First-principles data

[ωB97M-V//ωB97X-D3(BJ)] gaseous ICl, name: iodine monochloride: I 5p share of the extra electron's orbital in the relaxed anion = 59 %, Cl 3p share of the extra electron's orbital in the relaxed anion = 37 %, root-mean-square radius of the extra electron's orbital in the relaxed anion = 2.1 Å